| formula | space group | theory | result | expt. |
|---|---|---|---|---|
| HgCr2S4 | Fd-3m | r2SCAN+rVV10 | formation energy -0.9 eV per atom | - |
| monoclinic Pb2RbCl5 | P21/c, no. 14 | optB88-vdW | a-axis lattice constant 9.013 angstrom; lattice parameter b 7.999 angstrom; cell parameter along the c axis 12.559 angstrom; ∠(a, c) 90.20 degrees | - |
| ScAu2 | I4/mmm | revPBE | a-axis lattice constant 3.594 angstrom; cell parameter along the c axis 8.876 angstrom | a = 3.508, c = 8.725 Å (MoSi2 type) |
| rock-salt AgBr | - | DFT (LDA) | isotropic shear modulus 12.4 GPa; orientation-averaged Young's modulus 34.8 GPa; ν_iso 0.408; elastic stiffness coefficient c11 96.3 GPa; elastic stiffness coefficient c12 46.7 GPa; elastic stiffness coefficient c13 46.7 GPa | shear modulus = 8.7 GPa (isotropic-solid value), Young's modulus = 25.3 GPa, Poisson's ratio = 0.399, C11 = 56 GPa (NaCl structure), C12 = 33 GPa (single crystal, 293 K, ultrasonic) |